We ran DFT-r2SCAN on Ca8Rh (space group Fm-3m) and found that its distance between the nearest calcium and rhodium atoms is 2.75 Å and its minimum Ca–Ca interatomic distance is 3.89 Å. We ran DFT-r2SCAN on HfRhPdZn (space group F-43m) and found that its distance between the nearest hafnium and rhodium atoms is 2.72 Å, its distance between the nearest palladium and zinc atoms is 2.72 Å and its distance between the nearest rhodium and zinc atoms is 2.72 Å. When ScNi2Cu4 (space group I4/mmm) is calculated with DFT-r2SCAN, the minimum Ni–Ni interatomic distance is 2.36 Å, the minimum Cu–Cu interatomic distance is 2.39 Å and the distance between the nearest scandium and copper atoms is 2.62 Å. We ran DFT-r2SCAN on Ag2Se (space group Fm-3m) and found that its distance between the nearest silver and selenium atoms is 2.77 Å.